DFT results

crystal & space group & theory & atomic volume [Å3/atom] \\
\hline
Y$_4$SnWS$_2$ & No. 10 & HSE03 & 23.6 \\